Calculated properties

Compound; System; Functional; Remark; Surface reaction energy ΔE, each adsorbate in its own cell [eV]
BH3(a) → BH2(a) + H(a) on the Rh(111) surface with a preadsorbed fluorine density of 11.9 atoms/nm²; supercell area of 1.01 nm²; optB88-vdW//rev-vdW-DF2; not checked against measurements; 0.24